Computed values

According to PBEsol, CsAgCdTe2 (space group No. 119) has a Debye temperature derived from elastic moduli of 116.4 K.